Computed values

Task: estimate the SevenNet-0 (machine-learned potential) result for the point defect Nb_Sc in L12 Ir3Sc [Pm-3m, no. 221] (1 out of 8).
Answer: ΔE_sub -0.20 eV

Q: What does r2SCAN give for the point defect Zn_Ag (site 2 of 2) in 4H hexagonal metallic silver (1 out of 36) (remark: doubtful)?
A: The ΔE_sub is -0.18 eV.

Q: What does OFR2 give for Sb substituting for Cu in Pt2CuAl [P4/mmm] (1 in 8) (remark: doubtful: it includes the strain energy of another functional's geometry)?
A: The ΔE_sub is 1.62 eV.

Task: estimate the PET-OMat-S (machine-learned potential) result for Rh substituting for Fe in L12 FePt3 [Pm-3m] (1 in 8) (remark: not the ground state).
Answer: ΔE_sub 0.94 eV

Q: What does LDA give for the point defect Ga_Al in a sheet of AlAsSiS (1 out of 12) (remark: doubtful: it includes the strain energy of another functional's geometry)?
A: The ΔE_sub is 0.49 eV.

Task: estimate the HSE06 result for Br substituting for S (5-fold site) in Mn2SnS4 [Cmmm] (1 in 16) (remark: doubtful: it includes the strain energy of another functional's geometry).
Answer: ΔE_sub 0.58 eV

Q: What does HSE06 give for the point defect Fe_Pt in B20 AlPt (1 out of 16) (remark: doubtful: it includes the strain energy of another functional's geometry)?
A: The ΔE_sub is 2.56 eV.

Q: What does OFR2 give for the point defect Pb_Ba in SnHgBaS4 [Ama2, no. 40] (1 out of 4) (remark: doubtful: it includes the strain energy of another functional's geometry)?
A: The ΔE_sub is 4.00 eV.

Q: What does PET-MAD-S 1.6 (machine-learned potential) give for the point defect Pd_Ag in AgLa4Mg3 [P4/mmm, no. 123] (1 out of 4)?
A: The ΔE_sub is -0.93 eV.

Q: What does vdW-DF2 give for the point defect Tl_Cd in CdCuAgGeSe4 [I-4, no. 82] (1 out of 4) (remark: doubtful: it includes the strain energy of another functional's geometry)?
A: The ΔE_sub is 0.77 eV.

Q: What does r²SCAN+rVV10 give for the point defect Ga_Fe (15-fold site) in xifengite (Fe5Si3) (1 out of 20)?
A: The ΔE_sub is 1.01 eV.

Q: What does HSE06 give for the point defect S_P in IrPTe [Pca21, no. 29] (1 out of 8) (remark: doubtful: it includes the strain energy of another functional's geometry)?
A: The ΔE_sub is 1.47 eV.